Calculated properties

N on O's site in HfO2 [Pca21] (charge 0, spin 1/2, on the O site with 3 Hf at a mean 2.10 Å, about C1 symmetry, nucleus: Hf with 6 O at 2.04 to 2.27 Å and 1 N at 2.18 Å, 2.18 Å from the atom with the most spin) was studied in DD-PBE0 on HSE06 geometries (remark: the electron may be partly the host's own; the isotropic part lacks core polarization), where its A_iso(¹⁷⁷Hf) equals -20.4 MHz and its ¹⁷⁷Hf anisotropic hyperfine parameter b (A∥ = a + 2b) equals -0.44 MHz.